{"compound": "Mn4SiTe2", "space_group": "I4/mmm, no. 139", "method": "r2SCAN+rVV10", "computed energy band gap [eV]": 0.45}
{"compound": "Ru2P(210) slab", "space_group": "Fm-3m, no. 225", "method": "r²SCAN", "surface energy [J m-2]": 1.89}
{"compound": "Mg2Zn2SiN4", "space_group": "P-1, no. 2", "method": "r2SCAN+rVV10", "ρ_calc [g cm⁻³]": 4.38, "energy relative to competing phases [meV/atom]": 17, "crystal binding energy relative to isolated atoms [eV per atom]": 4.28}
{"compound": "O3-type NaCrS2", "method": "r²SCAN", "modulus of rigidity [GPa]": 43, "tensile modulus [GPa]": 107}
{"compound": "LiScP8", "space_group": "P-1, no. 2", "method": "HSE", "computed minimum direct energy gap [eV]": 1.06}
{"compound": "Mo3Fe2C(210) slab", "space_group": "P4132, no. 213", "method": "r²SCAN", "E_vac − E_F [eV]": 4.13}
{"compound": "BaPt2O5", "space_group": "P-3m1", "method": "r²SCAN", "computed minimum direct energy gap [eV]": 0.92}
{"compound": "Rb3Fe2GaO6", "space_group": "P21, no. 4", "method": "HSE", "computed minimum direct energy gap [eV]": 4.43, "ρ_calc [g cm⁻³]": 4.32}
{"compound": "FeNbO2F4", "space_group": "P21, no. 4", "method": "r2SCAN+U+rVV10", "formation energy [eV per atom]": -2.87}
{"compound": "BaCu3O4(111) slab", "space_group": "Cmmm, no. 65", "method": "r²SCAN", "surface energy [J m-2]": 0.70}
{"compound": "MnBi2(0001) slab", "space_group": "P-3m1, no. 164", "method": "r2SCAN+rVV10", "surface energy [J m-2]": 0.47}
{"compound": "BiSbO2Se", "space_group": "I4mm, no. 107", "method": "r2SCAN+rVV10", "K_0 [GPa]": 66}
{"compound": "ordered YRhHg1.5Zn2.5", "space_group": "Pm, no. 6", "method": "r²SCAN", "total magnetic moment per atom [Bohr magnetons per atom]": 0.00}
{"compound": "Tl4Ca3O9", "space_group": "Cm, no. 8", "method": "r²SCAN", "total magnetic moment per atom [Bohr magnetons per atom]": 0.00}
{"compound": "SrCu2O3", "space_group": "Cmmm, no. 65", "method": "r2SCAN+U, by a search for non-collinear orders", "net magnetisation with non-collinear spins allowed [μB per formula unit]": 0.00}
{"compound": "Cs12GaGe4NbS18", "space_group": "Cm, no. 8", "method": "HSE", "computed energy band gap [eV]": 2.80}
{"compound": "B2SO6", "space_group": "Ibam, no. 72", "method": "HSE", "computed minimum direct energy gap [eV]": 8.87, "ρ_calc [g cm⁻³]": 2.84, "energy relative to competing phases [meV/atom]": 42}
{"compound": "W2RhZn", "space_group": "Pmma, no. 51", "method": "r²SCAN", "formation energy [eV per atom]": -0.18}
{"compound": "double perovskite Gd2FeCrO6", "method": "r2SCAN+U", "V/N [Å^3/atom]": 11.4}
{"compound": "SnC", "space_group": "P21/m", "method": "r2SCAN+rVV10", "computed energy band gap [eV]": 0.00}
{"compound": "Y2Mo3N6", "space_group": "P63/mcm, no. 193", "method": "r²SCAN", "computed energy band gap [eV]": 0.25}
{"compound": "Fe2CoB2", "space_group": "P4/mbm, no. 127", "method": "r²SCAN", "total magnetic moment per atom [Bohr magnetons per atom]": 1.24}
{"compound": "Al2RuO6", "space_group": "P-31m, no. 162", "method": "r²SCAN", "ρ_calc [g cm⁻³]": 5.05, "energy relative to competing phases [meV/atom]": 88, "crystal binding energy relative to isolated atoms [eV per atom]": 5.55, "electronic DOS g(E_F) [per eV per atom]": 0.18}
{"compound": "Cu2RuS3", "space_group": "Pca21, no. 29", "method": "r2SCAN+rVV10", "ρ_calc [g cm⁻³]": 6.18, "energy relative to competing phases [meV/atom]": 65, "crystal binding energy relative to isolated atoms [eV per atom]": 4.45}